Simulation summary

The (11-20) surface of Mg4PtSi2 [R-3m] (4.4 Å film) was studied in HSE06 hybrid DFT (remark: doubtful: it includes the strain energy of another functional's geometry), where its surface energy equals 0.86 J/m2.